Computed values

tetragonal intermetallic CrPd$_6$In [P4/mmm, tetragonal]
functional: DFT-r2SCAN
electronic density of states near the Fermi level (within about 0.4 eV): 0.891 states/eV per atom
largest local magnetic moment (spin contribution): 3.510 Bohr magnetons

orthorhombic CaSb$_2$ (calcium antimonide) [Fddd, orthorhombic], Bi substituting for Sb (Bi$_{Sb}$) (next to 4 Ca and 8 Sb), 1 in 16
functional: DFT-PBEsol
a: 6.280 angstrom
cell length b: 6.287 angstrom
unit cell dimension c: 33.19 angstrom
average distance from the dopant site to its 12 nearest neighbors: 3.450 angstrom
relative variation of the volume per atom: 0.706 %